Computed values

Compound, Symmetry, Method, Remark, Hole mass (harmonic mean over directions) [m_e]
Sr2OBr2, Cmmm, LAK, doubtful, 1.606
CaMg2AsBi, P3m1, DFT (PBEsol), -, 0.172